[PET-OMat-S (machine-learned potential)] Al₃Hf₄ in P6/mmm, (0001) in-plane biaxial strain of +4.5%, no out-of-plane cell relaxation: energy relative to the unstrained cell = 55.11 meV/atom, mean in-plane stress, positive in tension = 9.351 GPa